DFT results

Task: estimate the PBEsol on HSE06 geometries result for the Al–F complex (Al_Ga–Fᵢ) in IGZO (InGaZnO₄) in P2/m, monoclinic (Ga and Zn ordered in rows, charge +2, spin 3/2, about C1 symmetry, nucleus: Zn with 4 O at 1.94 to 2.00 Å, 4.23 Å from the atom with the most spin) (remark: the isotropic part lacks core polarization).
Answer: a_iso(⁶⁷Zn) -5.19 MHz and ⁶⁷Zn dipolar hyperfine coupling T (A∥ = a_iso + 2T) 0.87 MHz

Task: estimate the DD-PBE0 on HSE06 geometries result for C incorporated on the O sublattice in zinc oxide (ZnO) (charge +1, spin 3/2, about C3v symmetry, nucleus: Zn with 3 O at 1.93 to 1.94 Å and 1 C at 2.14 Å, 2.14 Å from the atom with the most spin, mean of 3 alike) (remark: this charge is never the stable one; the isotropic part lacks core polarization).
Answer: a_iso(⁶⁷Zn) -0.47 MHz and ⁶⁷Zn dipolar hyperfine coupling T (A∥ = a_iso + 2T) 4.36 MHz